Computed values

atomic Br adsorbed on Mo(321) was studied in rev-vdW-DF2, where its shortest Br-Mo distance (adsorbate Br, surface Mo) equals 2.60 Å.